Simulation summary

Compound; Symmetry; Case; Theory; Remark; Result
ZrMoN; P4/nmm; (001) surface; the study of adsorption in HSE06 (starting from r2SCAN's structures); -; energy of hydrogen adsorption with the Heyd–Scuseria–Ernzerhof (HSE06) functional 0.43 eV
Bi2MnScO6; C2/c; -; r2SCAN+U; the magnetic order is undecided; "maximum on-site magnetic moment 3.34 Bohr magnetons; volume magnetization μ0M 0.00 T; energy of the lowest non-ferromagnetic order relative to the ferromagnetic state 0.0 meV per magnetic atom"
Ru2NbAl; Fm-3m; (100) surface; r²SCAN; -; surface energy γ 3.13 J/m²
Ba6Sc2Al4O15; Cc; -; r²SCAN; -; "high-frequency relative permittivity 3.73; min ω_opt(Γ) 40 cm^-1; top of the phonon spectrum at Γ with the LO–TO correction applied 829 cm^-1"
Zr2O; P312, #149; -; r²SCAN; -; bulk modulus K 164 GPa
PdGe64; R-3m, #166; H interstitial; r2SCAN, against HSE06's band edges; -; "donor ionization energy ΔED from the conduction band edge 0.11 eV; depth of the defect's deepest level from the nearer band edge 0.11 eV; acceptor charge transition level referenced to the VBM 0.35 eV; ΔE_form(H_i, q = +1) at the VBM 1.52 eV"
Cd2ZnTe3; Cc; -; an optimally tuned hybrid (PBE-based); -; "SR exact-exchange weight from optimal tuning 34.2 %; mean-square spread of the Wannier orbital chosen for optimal tuning 3.46 Å²"
TaWO5; C2/c, #15; -; r2SCAN+U; -; volume 12.2 Å³ per atom